Calculated properties

Calculations on the nearest metal to an H on metal at an O vacancy holding one H (charge +1) in amorphous indium zinc oxide with an atomic In:Zn ratio of 5:1 with LAK ΔSCF on r2SCAN geometries (remark: not checked against measurements; a learned potential made the glass; some sites include a lasting rearrangement of the glass) yield an intersite spread in the chemical shift of the In 3d photoelectron binding energy (1σ, restricted to the 14 sites where that atom is In) of 0.23 eV and an intersite spread in the chemical shift of the Zn 2p photoelectron binding energy (1σ, restricted to the 7 sites where that atom is Zn) of 0.09 eV. Calculations on the nearest metal to an H on metal at an O vacancy holding one H (charge -1; with two electrons trapped on metals) in amorphous In-Ga-Zn oxide (In:Ga:Zn = 5:1:3) with HSE06 ΔSCF on r2SCAN geometries (remark: not checked against measurements; a learned potential made the glass; most sites may ionize in a larger cell; most sites are probably less stable than at charge +1) yield an intersite spread in the chemical shift of the In 3d photoelectron binding energy (1σ, restricted to the 5 sites where that atom is In) of 0.25 eV and an intersite spread in the chemical shift of the Zn 2p photoelectron binding energy (1σ, restricted to the 10 sites where that atom is Zn) of 0.43 eV.